Calculated properties

crystal	symmetry	functional	result
Ca2Zn3	#63	r2SCAN	free-carrier plasma energy without interband screening 4.91 eV; lowest bare plasma energy over all polarisations 3.96 eV; lowest bulk plasmon energy 10.83 eV; Q_LSP (−ε′/ε″) at 633 nm 1.8; α_s (opaque sample) 24 %; visible light transmittance of a 10 nm film 45 %
Mg5Ag6Ga	#71	r2SCAN	free-carrier plasma energy without interband screening 7.21 eV; lowest bare plasma energy over all polarisations 6.95 eV; lowest bulk plasmon energy 8.70 eV; Q_LSP (−ε′/ε″) at 633 nm 0.53; α_s (opaque sample) 22 %; visible light transmittance of a 10 nm film 18 %
LaMgPtZn2	#44	r2SCAN	free-carrier plasma energy without interband screening 5.25 eV; lowest bare plasma energy over all polarisations 4.68 eV; lowest bulk plasmon energy 12.12 eV; Q_LSP (−ε′/ε″) at 633 nm 0.62; α_s (opaque sample) 32 %; visible light transmittance of a 10 nm film 31 %
Y2Ni3	#71	r2SCAN	free-carrier plasma energy without interband screening 3.27 eV; lowest bare plasma energy over all polarisations 2.93 eV; lowest bulk plasmon energy 12.93 eV; Q_LSP (−ε′/ε″) at 633 nm 0.15; α_s (opaque sample) 41 %; visible light transmittance of a 10 nm film 22 %
Hf2NbRh5	#55	r2SCAN	free-carrier plasma energy without interband screening 3.06 eV; lowest bare plasma energy over all polarisations 2.82 eV; lowest bulk plasmon energy 11.11 eV; α_s (opaque sample) 44 %; visible light transmittance of a 10 nm film 20 %; hyperbolic bandwidth 0.00 eV
Ti5Ta5Ge6	#38	r2SCAN	free-carrier plasma energy without interband screening 2.57 eV; lowest bare plasma energy over all polarisations 1.61 eV; lowest bulk plasmon energy 19.78 eV; α_s (opaque sample) 46 %; visible light transmittance of a 10 nm film 21 %; hyperbolic bandwidth 0.00 eV
MgZr2TiC	#123	r2SCAN	free-carrier plasma energy without interband screening 1.73 eV; lowest bare plasma energy over all polarisations 1.43 eV; lowest bulk plasmon energy 15.92 eV; α_s (opaque sample) 49 %; visible light transmittance of a 10 nm film 25 %; hyperbolic bandwidth 0.00 eV
La2Rh5Zn2Bi	#127	r2SCAN	free-carrier plasma energy without interband screening 3.50 eV; lowest bare plasma energy over all polarisations 2.90 eV; lowest bulk plasmon energy 11.03 eV; α_s (opaque sample) 47 %; visible light transmittance of a 10 nm film 23 %; hyperbolic bandwidth 0.00 eV
Ca2Zn3Al	Fmmm	r2SCAN	free-carrier plasma energy without interband screening 5.00 eV; lowest bare plasma energy over all polarisations 4.60 eV; lowest bulk plasmon energy 12.18 eV; Q_LSP (−ε′/ε″) at 633 nm 1.6; α_s (opaque sample) 28 %; visible light transmittance of a 10 nm film 46 %
TaBe3	#166	r2SCAN	free-carrier plasma energy without interband screening 3.58 eV; lowest bare plasma energy over all polarisations 3.26 eV; lowest bulk plasmon energy 20.96 eV; Q_LSP (−ε′/ε″) at 633 nm 0.01; α_s (opaque sample) 44 %; visible light transmittance of a 10 nm film 25 %
CrCo2Zn	#123	r2SCAN	free-carrier plasma energy without interband screening 4.34 eV; lowest bulk plasmon energy 13.68 eV; α_s (opaque sample) 41 %; visible light transmittance of a 10 nm film 14 %; interband ε_2 averaged over 800–2500 nm 29
CoNiCu2	#160	r2SCAN	free-carrier plasma energy without interband screening 6.89 eV; lowest bare plasma energy over all polarisations 6.14 eV; lowest bulk plasmon energy 11.22 eV; Q_LSP (−ε′/ε″) at 633 nm 0.75; α_s (opaque sample) 29 %; visible light transmittance of a 10 nm film 25 %
TiNiP	P-62m	r2SCAN	free-carrier plasma energy without interband screening 2.61 eV; lowest bare plasma energy over all polarisations 2.10 eV; lowest bulk plasmon energy 20.92 eV; α_s (opaque sample) 49 %; visible light transmittance of a 10 nm film 25 %; hyperbolic bandwidth 0.00 eV
Mg7Pd2Zn2	#12	r2SCAN	free-carrier plasma energy without interband screening 6.02 eV; lowest bare plasma energy over all polarisations 5.36 eV; lowest bulk plasmon energy 11.67 eV; Q_LSP (−ε′/ε″) at 633 nm 1.0; α_s (opaque sample) 24 %; visible light transmittance of a 10 nm film 23 %
CaYAl6	#25	r2SCAN	free-carrier plasma energy without interband screening 4.31 eV; lowest bare plasma energy over all polarisations 3.66 eV; lowest bulk plasmon energy 13.94 eV; Q_LSP (−ε′/ε″) at 633 nm 0.24; α_s (opaque sample) 34 %; visible light transmittance of a 10 nm film 15 %
ScTaNb2C4	P2/m	r2SCAN	free-carrier plasma energy without interband screening 5.31 eV; lowest bare plasma energy over all polarisations 5.12 eV; lowest bulk plasmon energy 22.35 eV; α_s (opaque sample) 47 %; visible light transmittance of a 10 nm film 42 %; hyperbolic bandwidth 0.00 eV
Sc4RhAg3	P4/mmm	r2SCAN	free-carrier plasma energy without interband screening 5.38 eV; lowest bulk plasmon energy 11.42 eV; Q_LSP (−ε′/ε″) at 633 nm 0.36; α_s (opaque sample) 41 %; visible light transmittance of a 10 nm film 52 %; hyperbolic bandwidth 0.00 eV
CaAg8In4	I4/mmm	r2SCAN	free-carrier plasma energy without interband screening 5.47 eV; lowest bare plasma energy over all polarisations 5.03 eV; lowest bulk plasmon energy 7.88 eV; Q_LSP (−ε′/ε″) at 633 nm 1.3; α_s (opaque sample) 25 %; visible light transmittance of a 10 nm film 29 %
Ta3V8Al	P3m1	r2SCAN	free-carrier plasma energy without interband screening 2.71 eV; lowest bare plasma energy over all polarisations 1.55 eV; lowest bulk plasmon energy 20.03 eV; α_s (opaque sample) 37 %; visible light transmittance of a 10 nm film 15 %; hyperbolic bandwidth 0.00 eV
ScZr3Rh12	P4/mmm	r2SCAN	free-carrier plasma energy without interband screening 5.59 eV; lowest bare plasma energy over all polarisations 5.34 eV; lowest bulk plasmon energy 9.95 eV; Q_LSP (−ε′/ε″) at 633 nm 0.59; α_s (opaque sample) 35 %; visible light transmittance of a 10 nm film 25 %
PuTe	Fm-3m	r2SCAN+rVV10	free-carrier plasma energy without interband screening 2.02 eV; lowest bulk plasmon energy 11.43 eV; α_s (opaque sample) 61 %; visible light transmittance of a 10 nm film 63 %; interband ε_2 averaged over 800–2500 nm 20
DyAuIn	#189	r2SCAN	free-carrier plasma energy without interband screening 3.40 eV; lowest bare plasma energy over all polarisations 1.71 eV; lowest bulk plasmon energy 12.60 eV; α_s (opaque sample) 42 %; visible light transmittance of a 10 nm film 23 %; hyperbolic bandwidth 0.32 eV
MgAg4Sb2	#166	r2SCAN	free-carrier plasma energy without interband screening 3.39 eV; lowest bare plasma energy over all polarisations 3.09 eV; lowest bulk plasmon energy 11.00 eV; α_s (opaque sample) 47 %; visible light transmittance of a 10 nm film 15 %; hyperbolic bandwidth 0.00 eV
La4Ga2Ge5	#10	r2SCAN	free-carrier plasma energy without interband screening 2.94 eV; lowest bare plasma energy over all polarisations 2.34 eV; lowest bulk plasmon energy 13.53 eV; Q_LSP (−ε′/ε″) at 633 nm 0.01; α_s (opaque sample) 46 %; visible light transmittance of a 10 nm film 27 %